At the DFT (r2SCAN) level, Bi4Ti3O12 (space group Pc) (remark: signs depend on the cell's orientation) shows a piezoelectric polarisation per unit strain, e11 of -0.89 C/m2, a piezoelectric polarisation per unit strain, e12 of 1.19 C/m2, a piezoelectric polarisation per unit strain, e13 of 1.09 C/m2, a piezoelectric polarisation per unit strain, e15 of -0.16 C/m2, a piezoelectric polarisation per unit strain, e24 of -4.95 C/m2 and a piezoelectric polarisation per unit strain, e26 of 0.54 C/m2.

According to DFT (r2SCAN), Ba5Bi2O10 (space group Cc) (remark: signs depend on the cell's orientation) has a piezoelectric polarisation per unit strain, e11 of 0.14 C/m2, a piezoelectric polarisation per unit strain, e12 of 0.27 C/m2, a piezoelectric polarisation per unit strain, e13 of 0.28 C/m2, a piezoelectric polarisation per unit strain, e15 of 0.11 C/m2, a piezoelectric polarisation per unit strain, e24 of 0.01 C/m2 and a piezoelectric polarisation per unit strain, e26 of 0.19 C/m2.

At the r2SCAN and HSE06 level, BaAlRuO6 (space group P312) (remark: signs depend on the cell's orientation) shows a piezoelectric polarisation per unit strain, e14 of -0.13 C/m2 and a piezoelectric polarisation per unit strain, e22 of 0.22 C/m2.

According to r2SCAN+rVV10 and r2SCAN, ordered Mg0.5Cd0.5Te (space group Pmn2_1) (remark: signs depend on the cell's orientation) has a piezoelectric polarisation per unit strain, e15 of -0.10 C/m2, a piezoelectric polarisation per unit strain, e24 of -0.10 C/m2, a piezoelectric polarisation per unit strain, e31 of -0.12 C/m2, a piezoelectric polarisation per unit strain, e32 of -0.11 C/m2 and a piezoelectric polarisation per unit strain, e33 of 0.17 C/m2.

At the DFT (r2SCAN) level, ordered ZnSe0.8S0.2 (space group P3m1) (remark: signs depend on the cell's orientation) shows a piezoelectric polarisation per unit strain, e15 of 0.05 C/m2, a piezoelectric polarisation per unit strain, e22 of -0.03 C/m2, a piezoelectric polarisation per unit strain, e31 of 0.07 C/m2 and a piezoelectric polarisation per unit strain, e33 of -0.06 C/m2.

At the DFT (r2SCAN) level, half-Heusler NbIrSn (remark: signs depend on the cell's orientation) shows a piezoelectric polarisation per unit strain, e14 of -1.00 C/m2.

According to DFT (r2SCAN), Cu3P11 (space group Cm) (remark: signs depend on the cell's orientation) has a piezoelectric polarisation per unit strain, e31 of -0.07 C/m2, a piezoelectric polarisation per unit strain, e32 of 0.02 C/m2, a piezoelectric polarisation per unit strain, e33 of 0.26 C/m2 and a piezoelectric polarisation per unit strain, e35 of -0.01 C/m2.

According to r2SCAN+rVV10 and r2SCAN, BaAg2TiSe3S (space group P1) (remark: signs depend on the cell's orientation) has a piezoelectric polarisation per unit strain, e31 of 0.19 C/m2, a piezoelectric polarisation per unit strain, e32 of 0.16 C/m2, a piezoelectric polarisation per unit strain, e33 of 0.02 C/m2, a piezoelectric polarisation per unit strain, e34 of -0.02 C/m2, a piezoelectric polarisation per unit strain, e35 of 0.10 C/m2 and a piezoelectric polarisation per unit strain, e36 of 0.21 C/m2.

According to DFT (r2SCAN), CdP2 (space group Pna2_1) (remark: signs depend on the cell's orientation) has a piezoelectric polarisation per unit strain, e15 of -0.01 C/m2, a piezoelectric polarisation per unit strain, e24 of 0.05 C/m2, a piezoelectric polarisation per unit strain, e31 of -0.09 C/m2, a piezoelectric polarisation per unit strain, e32 of -0.04 C/m2 and a piezoelectric polarisation per unit strain, e33 of -0.01 C/m2.

At the DFT (r2SCAN) level, BeTe (space group F-43m) (remark: signs depend on the cell's orientation) shows a piezoelectric polarisation per unit strain, e14 of -0.25 C/m2.

At the DFT (r2SCAN) level, Cu3SbS3 (space group P2_12_12_1) (remark: signs depend on the cell's orientation) shows a piezoelectric polarisation per unit strain, e14 of 0.21 C/m2, a piezoelectric polarisation per unit strain, e25 of 0.16 C/m2 and a piezoelectric polarisation per unit strain, e36 of 0.16 C/m2.

According to DFT (r2SCAN), B2AsP (space group I-42d) (remark: signs depend on the cell's orientation) has a piezoelectric polarisation per unit strain, e14 of 0.17 C/m2 and a piezoelectric polarisation per unit strain, e36 of 0.16 C/m2.

According to r2SCAN+rVV10 and r2SCAN, ZnGa2Te3S (space group P1) (remark: signs depend on the cell's orientation) has a piezoelectric polarisation per unit strain, e11 of -0.03 C/m2, a piezoelectric polarisation per unit strain, e12 of 0.00 C/m2, a piezoelectric polarisation per unit strain, e13 of 0.00 C/m2, a piezoelectric polarisation per unit strain, e14 of -0.05 C/m2, a piezoelectric polarisation per unit strain, e15 of -0.08 C/m2 and a piezoelectric polarisation per unit strain, e16 of 0.00 C/m2.

At the r2SCAN+rVV10 and r2SCAN level, Ag2CdGeTe4 (space group I-4) (remark: signs depend on the cell's orientation) shows a piezoelectric polarisation per unit strain, e14 of -0.14 C/m2, a piezoelectric polarisation per unit strain, e15 of -0.02 C/m2, a piezoelectric polarisation per unit strain, e31 of -0.02 C/m2 and a piezoelectric polarisation per unit strain, e36 of 0.02 C/m2.

According to DFT (r2SCAN), HgBeS2 (space group Pna2_1) (remark: signs depend on the cell's orientation) has a piezoelectric polarisation per unit strain, e15 of 0.22 C/m2, a piezoelectric polarisation per unit strain, e24 of 0.25 C/m2, a piezoelectric polarisation per unit strain, e31 of 0.20 C/m2, a piezoelectric polarisation per unit strain, e32 of 0.26 C/m2 and a piezoelectric polarisation per unit strain, e33 of -0.30 C/m2.

At the r2SCAN and PBEsol+U level, CrTiVSe4 (space group Cm) (remark: signs depend on the cell's orientation) shows a piezoelectric polarisation per unit strain, e31 of 0.07 C/m2, a piezoelectric polarisation per unit strain, e32 of 0.26 C/m2, a piezoelectric polarisation per unit strain, e33 of -0.01 C/m2 and a piezoelectric polarisation per unit strain, e35 of 0.03 C/m2.